Simulation summary

We ran r2SCAN+rVV10 on h-BN-like Al0.67Sc0.33N with 2.08% Y substitution on the cation sublattice, layers constrained to be planar (cell and ions relaxed to zero stress, single Al31Sc16YN48 SQS cell) and found that its mean Al charge state from Bader partitioning, positive for electron loss is 2.51 e, its mean Sc charge state from Bader partitioning, positive for electron loss is 1.88 e, its mean Y charge state from Bader partitioning, positive for electron loss is 1.93 e and its mean N charge state from Bader partitioning, positive for electron loss is -2.29 e.

We ran r2SCAN+rVV10 on Al-substituted m-phase HfO2 (P21/c) with an Al cation fraction of 6.25% and a compensating O-vacancy fraction of 1.56% (lattice-matched to the polar phase's (001) plane under -1% biaxial strain, own minimum-energy orientation, cation disorder from a single Hf30Al2O63 SQS) and found that its mean Al charge state from Bader partitioning, positive for electron loss is 2.59 e, its mean Hf charge state from Bader partitioning, positive for electron loss is 2.71 e and its mean O charge state from Bader partitioning, positive for electron loss is -1.37 e.

We ran r2SCAN+rVV10 on rock salt Al0.67Sc0.33N with Zn on 12.5% of the cation sites and compensating vacancies on 4.17% of the N sites (stress-free, one quasi-random Al26Sc16Zn6N46 cell) and found that its mean Al charge state from Bader partitioning, positive for electron loss is 2.51 e, its mean Sc charge state from Bader partitioning, positive for electron loss is 1.89 e, its mean Zn charge state from Bader partitioning, positive for electron loss is 1.08 e and its mean N charge state from Bader partitioning, positive for electron loss is -2.22 e.

When zinc blende Al0.75Sc0.25N with Ca on 12.5% of the cation sites and compensating vacancies on 4.17% of the N sites (stress-free, one quasi-random Al30Sc12Ca6N46 cell) is calculated with r2SCAN+rVV10, the mean Al charge state from Bader partitioning, positive for electron loss is 2.46 e, the mean Sc charge state from Bader partitioning, positive for electron loss is 1.86 e, the mean Ca charge state from Bader partitioning, positive for electron loss is 1.42 e and the mean N charge state from Bader partitioning, positive for electron loss is -2.28 e.

When zinc blende AlN co-doped with 12.5% Ca and 12.5% Si on the cation sites (cell and ions relaxed to zero stress, single Al36Ca6Si6N48 SQS cell) is calculated with r2SCAN+rVV10, the mean Al charge state from Bader partitioning, positive for electron loss is 2.49 e, the mean Si charge state from Bader partitioning, positive for electron loss is 3.12 e, the mean Ca charge state from Bader partitioning, positive for electron loss is 1.42 e and the mean N charge state from Bader partitioning, positive for electron loss is -2.43 e.

We ran r2SCAN+rVV10 on Er-substituted AlN in the zinc blende structure, with an Er cation site fraction of 8.33% (cell and ions relaxed to zero stress, single Al44Er4N48 SQS cell) and found that its mean Al charge state from Bader partitioning, positive for electron loss is 2.49 e, its mean Er charge state from Bader partitioning, positive for electron loss is 1.87 e and its mean N charge state from Bader partitioning, positive for electron loss is -2.44 e.

We ran r2SCAN+rVV10 on layered hexagonal (held flat) AlN with Yb on 4.17% of the cation sites (stress-free, one quasi-random Al46Yb2N48 cell) and found that its mean Al charge state from Bader partitioning, positive for electron loss is 2.52 e, its mean Yb charge state from Bader partitioning, positive for electron loss is 1.89 e and its mean N charge state from Bader partitioning, positive for electron loss is -2.50 e.

When monoclinic (P21/c) ZrO2 with Al on 6.25% of the cation sites and compensating vacancies on 1.56% of the O sites (clamped to the polar phase's (001) plane at -1% biaxial strain, in its own lowest orientation, one quasi-random Zr30Al2O63 cell) is calculated with r2SCAN+rVV10, the mean Al charge state from Bader partitioning, positive for electron loss is 2.59 e, the mean Zr charge state from Bader partitioning, positive for electron loss is 2.67 e and the mean O charge state from Bader partitioning, positive for electron loss is -1.36 e.

When Yb-doped wurtzite AlN with Yb on 16.7% of cation sites (cell and ions relaxed to zero stress, single Al40Yb8N48 SQS cell) is calculated with r2SCAN+rVV10, the mean Al charge state from Bader partitioning, positive for electron loss is 2.49 e, the mean Yb charge state from Bader partitioning, positive for electron loss is 1.92 e and the mean N charge state from Bader partitioning, positive for electron loss is -2.40 e.

When wurtzite AlN co-doped with Mg (25% of cation sites) and Ta (12.5% of cation sites) ((0001) growth plane, 0% biaxial strain, disorder represented by a single quasi-random Al30Mg12Ta6N48 supercell) is calculated with r2SCAN+rVV10, the mean Al charge state from Bader partitioning, positive for electron loss is 2.49 e, the mean Ta charge state from Bader partitioning, positive for electron loss is 2.51 e, the mean Mg charge state from Bader partitioning, positive for electron loss is 1.70 e and the mean N charge state from Bader partitioning, positive for electron loss is -2.30 e.

We ran r2SCAN+rVV10 on zinc blende Al0.75Sc0.25N with P on 8.33% of the anion sites (cell and ions relaxed to zero stress, single Al36Sc12P4N44 SQS cell) and found that its mean Al charge state from Bader partitioning, positive for electron loss is 2.46 e, its mean Sc charge state from Bader partitioning, positive for electron loss is 1.88 e, its mean N charge state from Bader partitioning, positive for electron loss is -2.33 e and its mean P charge state from Bader partitioning, positive for electron loss is -2.23 e.

When h-BN-like Al0.67Sc0.33N with 16.7% La substitution on the cation sublattice, layers constrained to be planar (wz (0001) in-plane lattice, ε_∥ = -1%, 1 SQS, Al24Sc16La8N48) is calculated with r2SCAN+rVV10, the mean Al charge state from Bader partitioning, positive for electron loss is 2.48 e, the mean Sc charge state from Bader partitioning, positive for electron loss is 1.86 e, the mean La charge state from Bader partitioning, positive for electron loss is 1.76 e and the mean N charge state from Bader partitioning, positive for electron loss is -2.15 e.

When h-BN-like AlN with 4.17% Er substitution on the cation sublattice, layers constrained to be planar (cell and ions relaxed to zero stress, single Al46Er2N48 SQS cell) is calculated with r2SCAN+rVV10, the mean Al charge state from Bader partitioning, positive for electron loss is 2.52 e, the mean Er charge state from Bader partitioning, positive for electron loss is 1.88 e and the mean N charge state from Bader partitioning, positive for electron loss is -2.50 e.

When wurtzite AlN with Sc on 50% of the cation sites ((0001) film at -1% biaxial strain, one quasi-random Al24Sc24N48 cell) is calculated with r2SCAN+rVV10, the mean Al charge state from Bader partitioning, positive for electron loss is 2.49 e, the mean Sc charge state from Bader partitioning, positive for electron loss is 1.88 e and the mean N charge state from Bader partitioning, positive for electron loss is -2.19 e.

When rock-salt AlN co-doped with 16.7 at.% Mg and 16.7 at.% Ti (cation basis) (cell and ions relaxed to zero stress, single Al32Mg8Ti8N48 SQS cell) is calculated with r2SCAN+rVV10, the mean Al charge state from Bader partitioning, positive for electron loss is 2.54 e, the mean Ti charge state from Bader partitioning, positive for electron loss is 2.10 e, the mean Mg charge state from Bader partitioning, positive for electron loss is 1.71 e and the mean N charge state from Bader partitioning, positive for electron loss is -2.33 e.

When zinc blende AlN with Ca on 12.5% of the cation sites and Ge on 12.5% of the cation sites (stress-free, one quasi-random Al36Ca6Ge6N48 cell) is calculated with r2SCAN+rVV10, the mean Al charge state from Bader partitioning, positive for electron loss is 2.49 e, the mean Ge charge state from Bader partitioning, positive for electron loss is 2.01 e, the mean Ca charge state from Bader partitioning, positive for electron loss is 1.42 e and the mean N charge state from Bader partitioning, positive for electron loss is -2.29 e.